First-principles data

## Ag3TeSe4 (space group Cmmm)
r2SCAN+rVV10 results
ΔHf: -0.06 eV atom⁻¹

## Ca₁₆Al₂₄Cr₃SbO₆₄ (space group I4̄)
r2SCAN results
ΔHf: -3.08 eV atom⁻¹

## Pd₅Pb₂ (space group P4/mmm)
r2SCAN results
ΔHf: -0.26 eV atom⁻¹

## NaCu₂Ga₃ (space group Cmcm)
r2SCAN results
ΔHf: -0.15 eV atom⁻¹

## Fe2TiSi (space group Fm-3m)
r2SCAN results
ΔHf: -0.53 eV atom⁻¹

## Ca16RhSi7O32 (space group Cm)
r2SCAN results
ΔHf: -3.15 eV atom⁻¹

## Ca₂CdAs₂ (space group Cmc2₁)
r2SCAN results
ΔHf: -1.12 eV atom⁻¹

## Co₆AlGe (space group Fm3̄m)
r2SCAN results
ΔHf: -0.05 eV atom⁻¹

## Au3InGa2Se6 (space group I-4)
HSE06+D3 results
ΔHf: -0.35 eV atom⁻¹

## Ni₆Zn₃In (space group P2₁/m)
PBEsol results
ΔHf: -0.18 eV atom⁻¹

## TaBeGa (space group C2/m)
r2SCAN results
ΔHf: -0.35 eV atom⁻¹

## Sr₃ZnV₁₂O₃₂ (space group Cm)
r2SCAN+U results
ΔHf: -2.52 eV atom⁻¹

## Ba₂₄Hf₅ReO₃₆ (space group P3̄)
r2SCAN results
ΔHf: -3.03 eV atom⁻¹

## Ir₃Al₄ (space group Pnma), spin-restricted
r2SCAN results
ΔHf: -0.73 eV atom⁻¹

## HfFe₄P₂ (space group P4₂/mnm)
r2SCAN results
ΔHf: -0.57 eV atom⁻¹

## MgCu₃ (space group P6₃/mmc)
r2SCAN results
ΔHf: -0.06 eV atom⁻¹